First-principles data

compound, space group, system, functional, result
gamma-TiCu, -, [100] axis strained uniaxially by +1.6%, LDA (VWN), density of states within about 0.2 eV of the Fermi level 0.631 states/eV per atom; mean Fermi velocity 3.768 10⁵ m/s
LaCo2As2, I4/mmm, -, r2SCAN meta-GGA, density of states within about 0.2 eV of the Fermi level 0.471 states/eV per atom; spin polarisation near the Fermi level 1.02 %; largest spin moment on one atom 0.977 μB